Computed values

DFT-r2SCAN predicts that orthorhombic Cd₂CrO₄ (Pbam, orthorhombic) has a largest spin moment on one atom of 2.140 μB.
optB88-vdW gives La2WS6 (R-3) an energy of formation of -1.58 eV per atom.
DFT-PBEsol gives tetragonal ordered MgS₀.₅Se₀.₅ (P-4m2, tetragonal) (+3.6% (001) biaxial strain, out-of-plane dimension fixed) a calculated band gap of 2.38 eV.
DFT-PBEsol gives tetragonal strontium aluminum niobate (Sr₂AlNbO₆) (P4/mmm, tetragonal) an elastic constant C33 of 290.0 GPa, an elastic constant C44 of 110.5 GPa, a Poisson's ratio (Hill average) of 0.234, a longitudinal speed of sound in a polycrystal of 7.787 km/s, a transverse speed of sound in a polycrystal of 4.587 km/s and an elastic Debye temperature of 662.0 K.
PET-MAD-S 1.6 (machine-learned potential) predicts that orthorhombic ordered In₀.₂₅Ga₀.₂₅Al₀.₅P₀.₇₅As₀.₂₅ (Amm2, orthorhombic) (Amm2 configuration, 100% heteroatomic pairs) has an energy relative to the Pmm2 order of -1.375 meV/atom.
Measurements on unstrained SiC (15R, R3m) find an electron mass of 1 m_e. BLYP+D3(BJ) gives 15R-SiC (R3m) (-1% biaxial strain in the (0001) plane) a mean electron mass of 0.37 electron masses.
DFT-PBE predicts that hexagonal TaZrN₂ (P-6, hexagonal) (lattice fixed to that of TaVN₂) has a density of states within about 0.4 eV of the Fermi level of 0.321 states/eV per atom.
DFT-PBEsol predicts that hexagonal Ti₆VSiC₄ (P-6m2, hexagonal) ((10-10) plane strained biaxially by +3%) has a lattice constant c of 18.70 Å, a density of 4.621 g/cm³, a mean distance to the nearest neighbour of 2.203 Å, a shortest distance from V to its first shell of neighbours of 2.903 Å, a longest distance from V to its first shell of neighbours of 3.102 Å and a strain normal to the (10-10) plane of -1.604 %.
rigid-ion Morse (force field) gives Ba2SnTiO6 (P4/mmm) (+3% biaxial strain in the (110) plane, other dimensions held) an energy relative to the unstrained cell of 24.23 meV/atom and a mean in-plane stress, positive in tension of 8.872 GPa.
DFT-PBEsol predicts that trigonal Na₂W₃O₉ (P-3m1, trigonal) has an energy of formation of -2.25 eV per atom.
r2SCAN+rVV10 predicts that orthorhombic ordered HfTa₀.₅Nb₀.₅N₂ (Pmm2, orthorhombic) has a volume of 11.1 Å³ per atom.
DFT-PBEsol predicts that trigonal Cd₄Zn₂S₃Se₃ (P3m1, trigonal) has a hole mass (harmonic mean over directions) of 0.273 m_e.